Computed values

Within DFT-PBE, a sheet of HgPSe2S is found to have an ionisation energy of 5.77 eV.
Within DFT (LDA), a sheet of GeBiInTe4 (biaxial in-plane strain ε = -1%) (remark: doubtful) is found to have an ionisation energy of 5.10 eV.
Within DFT-PBE, a sheet of WRe2S3Se3 (+2% biaxial strain in its plane) (remark: doubtful) is found to have an ionisation energy of 4.58 eV.
Within DFT-r2SCAN, a sheet of ordered SnS0.5Se0.5 is found to have an ionisation energy of 4.63 eV.
A sheet of thallium gallium disulfide (TlGaS2) (biaxial in-plane strain ε = -1%) was studied in DFT-PBEsol (remark: doubtful), where its ionisation energy equals 6.43 eV.
A sheet of gallium telluride (GaTe) was studied in revTPSS, where its ionisation energy equals 5.38 eV.
Within optB86b-vdW, a sheet of Sn3PbO4 (uniaxial strain εyy = +1.6%, y in-plane and ⊥ shortest lattice vector) (remark: doubtful) is found to have an ionisation energy of 5.53 eV.
Within DFT-PBEsol, a sheet of ordered Bi2S1.5Te1.5 is found to have an ionisation energy of 5.47 eV.
Within DFT-PBEsol, a sheet of In2SbAsSe3Te3 (in the Ga2SbAsSe3Te3 lattice) (remark: doubtful) is found to have an ionisation energy of 5.27 eV.
A sheet of hafnium nitride bromide (HfNBr) (biaxial in-plane strain ε = +1%) was studied in DFT-PBE, where its ionisation energy equals 6.13 eV.
A sheet of ZrSSe was studied in DFT (LDA) (remark: doubtful), where its ionisation energy equals 5.76 eV.
A sheet of SnSeS was studied in RPBE, where its ionisation energy equals 6.20 eV.
A sheet of ordered ReSe1.5S0.5 (biaxial in-plane strain ε = +0.75%) was studied in DFT-PBEsol (remark: doubtful), where its ionisation energy equals 5.37 eV.
A sheet of PbMnCl2I2 (biaxial in-plane strain ε = +4.8%) was studied in DFT-PBEsol, where its ionisation energy equals 6.01 eV.
Within optB88-vdW, a sheet of tungsten ditelluride (WTe2) is found to have an ionisation energy of 4.21 eV.
Within DFT-PBEsol, a sheet of Bi2InSbTe6 (remark: doubtful) is found to have an ionisation energy of 5.12 eV.
A sheet of ZnH2O2 was studied in DFT-PBEsol, where its ionisation energy equals 3.73 eV.
A sheet of ordered W0.5Mo0.5O3 was studied in HSEsol (remark: doubtful), where its ionisation energy equals 9.84 eV.
A sheet of SnS was studied in DFT-HSE06, where its ionisation energy equals 4.76 eV.
Within DFT-r2SCAN, a sheet of Ge5SnO6 (remark: doubtful) is found to have an ionisation energy of 5.74 eV.
Within DFT-PBEsol, a sheet of WSeTe (remark: doubtful) is found to have an ionisation energy of 5.33 eV.
Within LAK, a sheet of sodium tetrachlorobismuthate (NaBiCl4) (biaxial in-plane strain ε = +1%) is found to have an ionisation energy of 7.90 eV.
Within DFT-r2SCAN, a sheet of Sb4S3SeTe2 (+2.4% uniaxial strain in its plane, at right angles to a shortest lattice vector) (remark: doubtful) is found to have an ionisation energy of 5.29 eV.
Within HSE06@PBE, a sheet of ordered W0.5Mo0.5Se1.5Te0.5 (remark: doubtful) is found to have an ionisation energy of 5.41 eV.
Within DFT-PBEsol, a sheet of GeGaSbTe4 (biaxial in-plane strain ε = +3.6%) (remark: doubtful) is found to have an ionisation energy of 4.60 eV.
Within DFT-PBEsol, a sheet of SnPtSe4 (biaxial in-plane strain ε = +1%) is found to have an ionisation energy of 5.51 eV.
Within PW91, a sheet of GaHO2 (in the AuHO2 lattice) is found to have an ionisation energy of 6.08 eV.
A sheet of SnPtS2Se2 (biaxial in-plane strain ε = +2.4%) was studied in rVV10 (remark: doubtful), where its ionisation energy equals 6.18 eV.
Within DFT-PBEsol, a sheet of thallium(I) oxide (Tl2O) (biaxial in-plane strain ε = +3%) is found to have an ionisation energy of 4.83 eV.
Within DFT-PBE, a sheet of MnP2GeSe6 is found to have an ionisation energy of 4.93 eV.
A sheet of molybdenum diselenide (MoSe2) was studied in RPBE, where its ionisation energy equals 5.23 eV.
Within DFT-PBE, a sheet of ordered W0.5Mo0.5S2 (biaxial in-plane strain ε = -0.5%) is found to have an ionisation energy of 5.82 eV.